Simulation summary

With DFT-r2SCAN, we obtain for K2BaSrAs2 (Pmc21) a clamped-ion permittivity ε_∞ computed with the r2SCAN functional of 5.98.
With DD-r2SCANH with spin-orbit coupling, we obtain for triclinic Li4Pt5O12 (No. 2) a calculated energy gap of 3.0 eV.
With DFT-r2SCAN, we obtain for orthorhombic CsNbB2O6 (No. 31) a mass density of 3.86 g cm⁻³, a decomposition energy (negative if stable) of -18 meV atom⁻¹ and a crystal binding energy relative to isolated atoms of 6.37 eV/atom.
Calculations on trigonal Mn3Si2O5(OH)4 (No. 157) with DFT-PBE yield a largest atomic magnetic moment of 4.07 μ_B, a saturation magnetization of 0.30 T and an energy change from FM to the most stable non-FM ordering of -66 meV per magnetic atom.
When ZrO2 (phase not stated) is measured, the formation enthalpy is -1100.8 kJ/mol (298 K). Calculations on ZrO2 (I4/m) with DFT-r2SCAN yield a formation energy per atom of -3.6 eV/atom.
With r2SCAN+rVV10, we obtain for CsFeWCl7 (P42/mmc) a net spin moment of 0.0 μ_B/atom.
With r2SCAN+rVV10, we obtain for orthorhombic Li4Ba3Sb4 (No. 71) a mass density of 4.90 g cm⁻³, a decomposition energy (negative if stable) of -13 meV atom⁻¹ and a crystal binding energy relative to isolated atoms of 3.29 eV/atom.
With DFT-r2SCAN, we obtain for hexagonal FeCoB (No. 180) a largest atomic magnetic moment of 2.38 μ_B, a saturation magnetization of 1.62 T, a magnitude of the spin polarization at the Fermi level of 49 % and an energy change from FM to the most stable non-FM ordering of 121 meV per magnetic atom.
With DFT-r2SCAN, we obtain for monoclinic aluminium orthovanadate (AlVO4) (No. 14) a mean atomic volume of 17 Å³/atom.
Calculations on monoclinic CoSi(PO4)2 (No. 5) with DFT-r2SCAN yield a mass density of 2.82 g cm⁻³, a decomposition energy (negative if stable) of 28 meV atom⁻¹ and a crystal binding energy relative to isolated atoms of 5.55 eV/atom.
With r2SCAN+rVV10, we obtain for Hg2As3Cl (C2/c) a mean atomic volume of 25 Å³/atom.
With a fit to the RPA's screening (on r2SCAN's bands), we obtain for CsLiHg2Br6 (P-1) a range-separation parameter μ of 1.20 Å⁻¹.
Calculations on trigonal Ag2TeCl6 (No. 162) with DFT-r2SCAN yield a clamped-ion permittivity ε_∞ computed with the r2SCAN functional of 5.99.
When CsFeF3 (6H, P63/mmc) is measured, the saturation moment per atom is 0.262 μB. Calculations on triclinic CsFeF3 (No. 2) with r2SCAN+U yield a largest atomic magnetic moment of 3.46 μ_B, a saturation magnetization of 0.28 T and an energy change from FM to the most stable non-FM ordering of -14 meV per magnetic atom.
With DFT-r2SCAN, we obtain for trigonal Mn3Ni3GeAs2 (No. 156) a mean atomic volume of 15 Å³/atom.
With r2SCAN+rVV10, we obtain for VBr2 (P312) a calculated energy gap of 1.7 eV.
With DFT-r2SCAN, we obtain for hexagonal ZrCu2 (No. 191) a mean atomic volume of 15 Å³/atom.
Calculations on hexagonal BiHf4Te3 (No. 187) with DFT-r2SCAN yield a mass density of 11.39 g cm⁻³, a decomposition energy (negative if stable) of 157 meV atom⁻¹, a crystal binding energy relative to isolated atoms of 4.83 eV/atom and a N(E_F) of 0.40 per eV per atom.
Calculations on monoclinic chromium(IV) fluoride (CrF4) (No. 5) with r2SCAN+U yield a net spin moment of 0.0 μ_B/atom.
With DFT-r2SCAN, we obtain for CeY2As3 (P-3m1) a formation energy per atom of -1.8 eV/atom.
Measurements on MnTe (NiAs type, P63/mmc) find a smallest direct gap of 1.3 eV (approximate). With DFT-HSE06, we obtain for rock-salt MnTe (Fm-3m) a calculated direct band gap of 1.86 eV.
Calculations on tetragonal V2NiSb6 (No. 87) with DFT-r2SCAN yield a mean atomic volume of 20 Å³/atom.
With DFT-r2SCAN, we obtain for tetragonal PdPtS2 (No. 115) a mass density of 8.09 g cm⁻³, a decomposition energy (negative if stable) of 3 meV atom⁻¹ and a crystal binding energy relative to isolated atoms of 4.43 eV/atom.
Calculations on (PHF2)(HPOF2) (P-1) with r2SCAN+rVV10 yield a mass density of 2.10 g cm⁻³, a decomposition energy (negative if stable) of 122 meV atom⁻¹ and a crystal binding energy relative to isolated atoms of 3.81 eV/atom.